Calculated properties

asymmetric 46.8° grain boundary (1 -12 8)/(14 -3 2) (Σ19) in fcc Cu by PBEsol (remark: not checked against measurements) -> GB energy 0.78 J/m^2
the gas-phase reaction SiCl3OCH(CH3)2 → SiCl3OC(CH3)2 + H by optB88-vdW//PBE0-D3(BJ) (remark: not checked against measurements) -> ΔH_298K of reaction 388.5 kJ/mol
clean a-HfO$_{2}$ surface, reaction MoCl5 → MoCl4* + Cl* at a full inhibitor layer of aniline (bound by aniline → C6H6N* + H*; 1.7 per nm²), less one molecule per cell,, simulation cell cross-section 1.19 nm² by r²SCAN+rVV10 (remark: one patch of a glass that a learned potential made; the reference layer relaxed to a lower form) -> Bader partial charge on the reacting O atom in the transition-state structure -1.33 e, Bader partial charge on the reacting Hf atom in the transition-state structure 2.68 e, Bader partial charge on the reacting Mo atom in the transition-state structure 1.98 e, Bader partial charge on the reacting Cl atom in the transition-state structure -0.61 e
aqueous oxidation of the Si-Si bond of Si(OSiH3)2(SiH3)-SiH3 (a cluster model of silicon under its native oxide) by HO2⁻, 1 M etchant, +3 explicit H2O, multi-step oxidation by ωB97M-V/SMD//B3LYP-D4 (remark: this method missed its lab check) -> electronic energy of the pre-reaction complex with respect to the separated reactants -46.5 kJ/mol, ΔE$_{elec}$ of the intermediate (adduct) vs. separated reactants -84.3 kJ/mol, electronic energy of the second transition state relative to the separated reactants (Si-O forms, Si-Si breaks and O-O breaks) -54.8 kJ/mol, electronic energy of the product complex relative to the isolated reactants -621.7 kJ/mol
adsorbate-free GaN(10$\bar{1}$0), etch step CHF3(g) → CF2 (near the surface, with no covalent bond to it) + F (on 1 Ga) + H (on 1 N) (CHF3 breaking its C-F bond), supercell cross-section 0.99 nm² by r²SCAN+rVV10 -> highest occupied level of the slab relative to the vacuum level before reaction -5.88 eV, E$_{LUMO}$ − E$_{vac}$ of the slab before reaction -3.96 eV, difference in outward supercell dipole between the transition state and the starting surface (TS minus surface) -0.15 e Å
gaseous Mo(MeCp)(CO)⁺, triplet, cation of: carbonyl(methylcyclopentadienyl)molybdenum by ωB97M-V//ωB97X-D3(BJ) (remark: the singlet is spin-contaminated, so the true gap is probably about twice this) -> E$_{el}$(S = 0) − E$_{el}$(S = 1) 0.24 eV
diamond cubic silicon, Ni$_{\mathrm{Si}}$ center, charge -2, spin 1, about C3v symmetry, nucleus: Si with 4 Si at 2.35 to 2.36 Å, 6.02 Å from the atom with the most spin, mean of 3 alike by HSE06 (remark: the isotropic part lacks core polarization) -> smallest-magnitude principal value of the ²⁹Si hyperfine tensor -3.68 MHz, intermediate-magnitude principal value of the ²⁹Si hyperfine tensor -3.75 MHz, ²⁹Si A-tensor eigenvalue of greatest magnitude -5.28 MHz
amorphous InGaZnO4 with 6.9 OH per nm², reaction O-Ti(OiPr)3* + H2O → O-Ti(OH)(OiPr)2* + iPrOH (co-reactant's ligand exchange; following O-H* + Ti(OiPr)4 → O-Ti(OiPr)3* + iPrOH; the grafted Ti is bonded to one O and one OH of the surface), 1.16 nm² cell by transition-state theory on ωB97M-V//r²SCAN+rVV10 (remark: r2SCAN+rVV10 missed its lab check on barriers; one patch of a glass that a learned potential made; the products lie above the transition state) -> base-10 logarithm of the rate constant (s⁻¹) at 400 °C, with the adsorbed state as the initial state 5.7
LuPtP [P$\bar{6}$m2], at the r2SCAN equilibrium geometry by PBEsol (remark: the lattice has imaginary phonons at 295 K in one or more functionals) -> Fermi velocity averaged over the Fermi surface 6.83 ×10⁵ m/s
CuAu-I Ga$_{0.5}$Al$_{0.5}$As, C$_{\mathrm{i}}$ center, alloy with ordered site occupancies by DD-RSH-CAM (remark: a lower state may be missing; a charge may not be stable; this method missed its lab check on levels) -> zero-phonon line energy E$_{ZPL}$ for capture of a hole by the defect with charge -1 1.30 eV, lattice relaxation energy for hole capture by the -1 charge state 0.75 eV, emission peak energy for radiative hole capture in charge state -1 0.55 eV, FWHM at room temperature of the luminescence from hole capture by a centre of charge -1 0.48 eV
Si2=N• dangling bond near the Si$_{3}$N$_{4}$/polar Al$_{0.25}$Ga$_{0.75}$N interfaces, 3.4 Å deep in a-Si$_{3}$N$_{4}$ on N-face Al$_{0.25}$Ga$_{0.75}$N (000$\bar{1}$), interface 2 by TASK (remark: one site in one model; shallow levels aren't counted; the defect moves or rebonds away from this site) -> most stable defect charge state with the Fermi energy at the valence-band maximum of Al$_{0.25}$Ga$_{0.75}$N 1 e, q (E$_{F}$ at Al$_{0.25}$Ga$_{0.75}$N CBM) -1 e
OH-covered Cu$_{2}$O(100) (5.6 bridging OH per nm²), a model for native Cu oxide, reaction MoOF4 → MoOF3* + F*, lateral cell area 1.43 nm², under 10 Pa of gas by transition-state theory on optB88-vdW//r²SCAN+rVV10 (remark: r2SCAN+rVV10 missed its lab check on sticking probabilities; a lower path may exist; an electron probably moves on adsorption; the product can fall back, so it assumes a further step that takes 1 s; with estimated vibrations) -> log10 of net reaction events per site per second at 150 °C, disregarding competing reactions -10.5, log10 of net reaction events per site per second at 250 °C, disregarding competing reactions -8.6, log10 of net reaction events per site per second at 350 °C, disregarding competing reactions -8.6, log10 of net reaction events per site per second at 450 °C, disregarding competing reactions -9.2